DFT results

We ran r2SCAN + SOC on BaCu2F8 [C2] (remark: The undoped crystal's own electrons and holes change the coefficient by 10 μV/K or more up to 10¹⁹ per cm³ at 900 K, and the second set's often at heavier doping and lower temperature too. Those values hang on the gap, and on giving electrons and holes the same relaxation time. r2SCAN usually makes a gap too narrow. HSE06 gives these bands a gap of 3.42 eV; The holes are so heavy that they may hop rather than move in bands, which the calculation assumes) and found that its undoped conductivity over relaxation time (600 K) is 8.3e-05 ×10¹⁸ per Ω m s and its undoped conductivity over relaxation time (900 K) is 0.0060 ×10¹⁸ per Ω m s.